Formula	Space group	Case	Method	Remark	Interstitial S–vacancy binding energy without zero-point correction (positive = attractive) [eV]	Energy released when the vacancy captures an interstitial S atom (positive if exothermic, with r²SCAN zero-point correction) [eV]
IrAl	Pm-3m	S trapped at a vacancy of Ir, S next to 8 Al and 1 Ir	RPBE on rescaled r2SCAN geometries	not checked against measurements; the real crystal is probably full of vacancies, unlike this ideal one; the small cell strains the interstitial, raising its energy	3.33	3.37
NiSi (nickel monosilicide)	Pnma, orthorhombic	S at a vacancy trap on the Si sublattice, 6 Ni and 2 Si around the sulfur atom	r2SCAN+rVV10 on rescaled r2SCAN geometries	not checked against measurements	4.30	4.30